Simulation summary

- In$_{2}$BAsSb$_{2}$ in I$\bar{4}$m2: PET-OMat-S (machine-learned potential) (remark: without LO-TO splitting) top optical phonon 459 cm⁻¹